1. Be$_{4}$NiO$_{3}$ (No. 115): r²SCAN magnetic moment per atom 0.0 μ_B/atom
2. CuSnP (No. 63): r²SCAN+rVV10 magnetic moment per atom 0.0 μ_B/atom
3. Ca5GeP2 (P21/m): r²SCAN magnetic moment per atom 0.0 μ_B/atom
4. Ag3ZrNbS5 (P1): r²SCAN+rVV10 magnetic moment per atom 0.0 μ_B/atom
5. SrCoMnN$_{2}$ (No. 131): r²SCAN magnetic moment per atom 0.4 μ_B/atom
6. CuHfVO$_{5}$ (No. 2): r²SCAN magnetic moment per atom 0.0 μ_B/atom
7. Co2NiCu3As3 (Amm2): r²SCAN+rVV10 magnetic moment per atom 0.0 μ_B/atom
8. In$_{3}$MoO$_{6}$ (No. 146): HSEsol magnetic moment per atom 0.0 μ_B/atom
9. ZnZrN$_{2}$ (No. 141): r²SCAN magnetic moment per atom 0.0 μ_B/atom
10. NbCr4Al7 (P4/mmm): r²SCAN magnetic moment per atom 0.0 μ_B/atom
11. MgRu$_{2}$O$_{6}$ (No. 136): r²SCAN magnetic moment per atom 0.0 μ_B/atom
12. Sr$_{5}$O$_{4}$ (No. 129): r²SCAN (remark: the magnetic order is undecided) magnetic moment per atom 0.0 μ_B/atom
13. CrSi$_{2}$O$_{5}$ (No. 12): r²SCAN+U magnetic moment per atom 0.0 μ_B/atom
14. TiTa$_{2}$Fe$_{4}$IrSn$_{3}$ (No. 119): r²SCAN magnetic moment per atom 0.0 μ_B/atom
15. HfAgSn$_{2}$ (No. 129): r²SCAN magnetic moment per atom 0.0 μ_B/atom
16. MnS (No. 72): r²SCAN magnetic moment per atom 0.0 μ_B/atom
17. Zr$_{3}$O (No. 36): PBEsol magnetic moment per atom 0.0 μ_B/atom
18. TaMoC$_{2}$ (No. 166): r²SCAN magnetic moment per atom 0.0 μ_B/atom
19. Zr$_{2}$PtSb$_{4}$ (No. 12): r²SCAN+rVV10 magnetic moment per atom 0.0 μ_B/atom
20. Mn$_{4}$BeGaB$_{4}$ (No. 47): r²SCAN magnetic moment per atom 0.0 μ_B/atom
21. VWN3 (P3m1): r²SCAN magnetic moment per atom 0.0 μ_B/atom
22. LiFeSi$_{2}$O$_{6}$ (No. 5): r²SCAN+U magnetic moment per atom 0.0 μ_B/atom
23. RuWO$_{5}$ (No. 5): r²SCAN+rVV10 magnetic moment per atom 0.0 μ_B/atom
24. CsV$_{2}$F$_{6}$ (No. 74): r²SCAN+U magnetic moment per atom 0.6 μ_B/atom